compound & space group & case & functional & remark & result & experiment \\
\hline
CrGa3 & I4/mmm & on the lattice of CrAl3 & HSE & - & N(E) within ~0.2 eV of E$_{F}$ 0.414 states/eV per atom; spin polarisation of the electronic states near the Fermi level 21.76 %; largest on-site spin moment 3.631 Bohr magnetons & - \\
K2BaTa2O7 & I4/mmm & - & GGA-PBEsol & - & elastic stiffness constant C$_{13}$ 46.72 GPa; elastic stiffness constant C$_{33}$ 136.9 GPa; elastic stiffness constant C$_{44}$ 33.44 GPa; polycrystalline Poisson's ratio ν (Hill average) 0.264; isotropic aggregate V$_{P}$ 5.348 km s⁻¹; transverse wave speed c$_{T}$ in a polycrystalline solid 3.028 km s⁻¹ & - \\
TiPtGe$_{2}$ & Pmc2$_{1}$ & -1.5% [010] uniaxial strain & PET-OMat-S (machine-learned potential) & doubtful: it relaxed to a cell whose proportions differ from the given one's by over 8% & volume 17.1 A^3/atom & - \\
C$_{12}$H$_{10}$CuN$_{12}$ & P$\bar{1}$ & +1.5% biaxial (001) strain at constant perpendicular cell length & rVV10 & - & net magnetic moment μ 0.03 μB per atom & - \\
PdSnF6 & R-3m & - & GGA-PBEsol & - & lowest zone-center optical phonon frequency (negative if imaginary) -78.69 cm⁻¹ & - \\
MgInGaSiO$_{6}$ & R3 & - & GGA-PBEsol & - & reciprocal of the direction-averaged inverse hole effective mass 1.751 mₑ & - \\
KLiTeBr$_{4}$Cl$_{2}$ & C2 & - & GGA-PBEsol & without LO-TO splitting & highest optical phonon frequency at Γ 285 cm⁻¹ & - \\
Sc6P2SbAs3 & Cm & - & r²SCAN & - & theoretical density 4.538 g/cc; average nearest-neighbor distance 2.704 angstrom; lattice parameter a 20.23 angstrom; b-axis lattice constant 3.864 angstrom; unit-cell parameter c 6.728 angstrom; lattice angle β of the conventional cell 109.3 ° & - \\
HfFe$_{4}$Zr & F$\bar{4}$3m & - & r²SCAN+rVV10 & - & net magnetic moment μ 1.20 μB per atom & - \\
Sc$_{4}$Au$_{3}$Zn & P4/mmm & - & HSE & - & N(E) within ~0.2 eV of E$_{F}$ 0.425 states/eV per atom & - \\
CsTiI$_{3}$ & P6$_{3}$/mmc & biaxially strained by +1% in the (10$\bar{1}$0) plane & HSE & - & net magnetic moment μ 0.40 μB per atom & - \\
SrMg2NiF8 & P2/m & - & GGA-PBEsol & - & calculated band gap 1.44 eV & - \\
NbNi2Si & Fm-3m & - & RPA@PBEsol & doubtful: it includes the strain energy of another functional's geometry & E$_{form}$ -0.30 eV per atom & - \\
CoPd & R-3m & at 9 GPa & LDA & - & net magnetic moment μ 1.05 μB per atom & CoPd (phase not stated) at ambient pressure: saturation moment per atom = 1.16 μB \\
C$_{4}$H$_{9}$NO$_{2}$Se & P$\bar{1}$ & - & r²SCAN+D3(BJ) & - & volume 8.9 A^3/atom & - \\
PbS & P6$_{3}$mc & biaxially strained by +2% in the (0001) plane & HSE & - & calculated lowest direct bandgap 0.695 eV & unstrained PbS (rocksalt, Fm-3m): smallest direct gap = 0.41 eV (300 K, direct) \\